Computed values

- ordered Sn₀.₂Ge₀.₈ [R3m]: GFN1-xTB (tight binding) mean atomic volume 26 Å3/atom
- ordered Sn₀.₅Si₀.₅Se₂ [F4̄3m]: revPBE mean atomic volume 69 Å3/atom